crystal & symmetry & case & functional & result & experimental value \\
\hline
ordered Ta$_{0.5}$Nb$_{0.5}$N & #7 & - & RPBE & atomic volume 11.1 Å³/atom & - \\
(001) monoclinic zirconium dioxide surface & - & 7.8 Å thick film & DFT-LDA & E$_{surf}$ 1.76 J/m² & ZrO2 (monoclinic, P21/c): mean surface energy = 1.9 J/m² (surface enthalpy, derived from calorimetric data) \\
ZnHgCd$_2$S$_2$Se$_2$ & #39 & - & Stillinger-Weber (force field) & polycrystalline shear modulus in the Voigt-Reuss-Hill approximation 31.60 GPa; Young's modulus E in the Hill approximation 81.30 GPa; maximum zone-centre vibrational frequency of the computational cell 419.2 1/cm; Cd$_3$ZnS$_2$Se$_2$–Hg$_3$ZnS$_2$Se$_2$ mixing energy (Pmm2 endmembers as reference) -0.241 meV/atom; isotropic Poisson ratio (VRH) 0.286; polycrystalline longitudinal sound velocity 4.225 km/s & - \\
CuNi3Sn2 & Immm & (001) surface, 19.1 Å film & DFT (PBEsol) & density of states within about 0.2 eV of the Fermi energy 0.686 states/eV per atom & - \\